Simulation summary

rev-vdW-DF2 gives the reaction N2* → 2 N* on Ni-terminated δ-Ni2Si(100) (axes b < a < c) (remark: a much lower path may exist) a length of the breaking N-N bond at the TS of 1.95 angstrom, a magnitude of the TS imaginary frequency with the slab atoms held fixed of 276 cm^-1, a net Bader charge on the adsorbate in the activated complex of -2.35 e and a ΔE_ZPE‡ for the forward reaction of -0.05 eV.
HSE06 gives a C interstitial defect in hexagonal lanthanum(III) oxide (in the lowest-lying minimum on its diffusion path) (remark: a rival form or path lies close; not checked against measurements) a lowest eigenvalue of the elastic dipole tensor in charge state -2, with the Fermi level at the VBM (positive for lattice expansion) of 12.2 eV, an intermediate principal value of the elastic dipole tensor (positive = expansive) for charge state -2, Fermi level at the VBM of 19.8 eV and a largest principal value of the elastic dipole tensor in charge state -2 with the Fermi level at the VBM (positive for lattice expansion) of 19.8 eV.
r2SCAN+rVV10 predicts that one Pd atom on free-standing monolayer 1T-SnS2 with one S vacancy in the upper face (at its deepest site) has a Δz from the sheet mid-plane (positive upward) of -0.69 angstrom, a q_Bader(Pd) of -0.14 e, a Hirshfeld spin moment of Pd of 0.00 μ_B, a net spin moment of 0 μ_B, a nearest-neighbor Pd–S distance of 2.48 angstrom and a nearest-neighbor Pd–Sn distance of 2.49 angstrom.
RPBE//rev-vdW-DF2 predicts that an adsorption layer of (CH3)3CN on the (10-11) facet of epsilon-phase TaN with nitrogen termination (lateral cell area: 1.12 nm²) (remark: not checked against measurements) has an average formation energy ΔE_form per adsorbed species at 0.9 adsorbates/nm², with gaseous CH4, NH3 and H2 as references of 2.44 eV, an average formation energy ΔE_form per adsorbed species at 1.8 adsorbates/nm², with gaseous CH4, NH3 and H2 as references of 2.46 eV, an average formation energy ΔE_form per adsorbed species at 2.7 adsorbates/nm², with gaseous CH4, NH3 and H2 as references of 2.74 eV and an average formation energy ΔE_form per adsorbed species at 3.6 adsorbates/nm², with gaseous CH4, NH3 and H2 as references of 2.91 eV.
r2SCAN+rVV10 predicts that tBuCOOH adsorbed on TiN(111), with a full layer of NH in the places of the next N (coverage 1.08 per nm², intact) (remark: not checked against measurements; an idealized termination) has an adsorbate binding energy Eb (more negative = stronger binding) of -0.67 eV.
r2SCAN + a Boltzmann size-effect model predicts that BeTa2 in I4/mcm (single-crystalline, (111) top surface, in-plane current with I ⟂ [10-1], specularity parameter p = 0 at all surfaces) (remark: not checked against measurements; its bulk resistivity comes from a calculation that missed its lab check) has a resistivity of a 5 nm wide square wire at 295 K of 60.5 μΩ cm, a resistivity of a 10 nm wide square wire at 295 K of 46.5 μΩ cm and a resistivity of a 20 nm wide square wire at 295 K of 39.8 μΩ cm.
r2SCAN+rVV10 predicts that lone cobalt atom on a free-standing one-layer 1T-PtSe2 membrane with one missing Se atom in the top face (remark: this method missed its lab check) has an E_ads at the most favorable site, referenced to the isolated atom, positive for binding of 4.38 eV, an energy of the transition state for crossing the sheet, with the free atom as zero of -2.40 eV, a relative energy of the deepest site (zero: Co atom in its bulk) of 0.51 eV, an energy change on moving one Co atom from the bulk to the transition state for crossing the sheet of 2.50 eV, a lowest-energy-site energy with respect to an adatom on the pristine monolayer of -2.07 eV and an energy difference between the penetration transition state and an adatom on the pristine sheet, positive if the transition state is higher of -0.09 eV.
PBEsol ΔSCF on HSE06 geometries predicts that an O atom (bonded to 2 Ga at 1.85 to 1.86 Å and 1 Hf at 2.12 Å; 0.1 Å into the GaAs from the interface) in a stack of HfO2-covered, gallium-terminated GaAs(001) (remark: atoms' shifts narrowly missed their lab check; one small model of the interface; includes this model's interface dipole) has an O 1s BE shift (reference: mean peak position inside the amorphous HfO2 film) of -0.15 eV, an initial-state component of the oxygen 1s chemical shift from the mean peak position inside the amorphous HfO2 of 0.12 eV and a final-state contribution to the O 1s core-level shift relative to the mean line inside the amorphous HfO2 of -0.27 eV.
rev-vdW-DF2 on r2SCAN+rVV10 geometries gives lone hafnium atom on a free-standing one-layer 1T-PtSe2 membrane with two Se vacancies, one in each face and as near each other as possible (remark: the same calculation in r2SCAN+rVV10 missed its lab check) an energy of the transition state for crossing the sheet, with the free atom as zero of -6.92 eV.
DD-r2SCAN gives Si on Ga's site next to a vacancy of N in wurtzite GaN in P63mc (net spin 1 μB at charge +3 and 0 μB at charge +2, in a metastable form at charge +3) (remark: one charge is never the lowest (negative U); the pair isn't bound at some charges; from an extrapolated curve; such barriers missed their lab check, and real ones can be far lower) a classical e⁻ capture barrier (CCD curve crossing, q_initial = +3) of 1.53 eV.
RPBE on r2SCAN geometries predicts that Ta interstitial in a-Ru37Ta37N26 (relaxed from the largest voids, site-averaged) (remark: the same calculation in r2SCAN missed its lab check; a learned potential made the glass; single hops understate the barrier to diffusion) has a lowest barrier for a single hop of 1.88 eV and a solution energy at the saddle point of the lowest-barrier hop, relative to bulk Ta of 2.17 eV.
r2SCAN with HSE06 band edges predicts that interstitial K in 3C-SiC in F-43m (with the pure elements as reservoirs) (remark: a lower state may be missing; not checked against measurements) has a defect formation energy at mid-gap of 13.18 eV and a preferred defect charge q with the electron chemical potential at mid-gap of 1 e.
PBEsol predicts that La/Nb co-substituted Pca2₁ HfO2 (La on 3.12% of cation sites, Nb on 3.12% of cation sites) (zero stress, single Hf30LaNbO64 SQS cell, homogeneous polarization switching with polar and spacer layers interchanged) (remark: the same calculation in r2SCAN+rVV10 missed its lab check; another path to the same state is lower; real films switch at far lower fields) has an intrinsic coercive field from max. dE/dP along the path, forward switching of 13.9 MV/cm and an intrinsic coercive field for backward switching, from the steepest slope of the energy path of 14.9 MV/cm.
r²SCAN gives the fcc Rh(111) / about 5 Å of melt-quenched TaN / fcc Rh(111) junction (mean of 3 small samples, listed from the bottom up, close-packed rows parallel, the two leads aligned) (remark: this method missed its lab check; a learned potential made the glass; it has moments that may be an artifact) an unrelaxed work of separation at the weakest rigid cut of 3.71 J m-2 and a work of separation with relaxation, at the weakest rigid cut of 3.40 J m-2.
optB86b-vdW on r2SCAN geometries predicts that vacancy-assisted Cu migration in molybdenum mononitride in Pnma (replacing molybdenum, paired with a molybdenum vacancy, axes b < c < a, rich limits from the pure elements or spontaneous vacancy formation, competing compounds not considered) (remark: the same calculation in r2SCAN missed its lab check; the perfect host can distort, which makes this less sure; a structure wasn't relaxed in its final electronic state; diffusion in real samples may be far faster) has an activation energy of diffusion with equilibrium vacancies, Mo-rich of 3.56 eV and an activation energy of diffusion with equilibrium vacancies, N-rich of 2.48 eV.
r2SCAN+rVV10 predicts that monoclinic P21/c HfO2 co-doped with La (9.38%) and P (9.38%) on the cation sublattice (fully relaxed Hf26La3P3O64 supercell, one special quasi-random structure) has a crystallographic density of 8.979 g cm⁻³ and an ω_eff of the polar phonons of 313 cm^-1.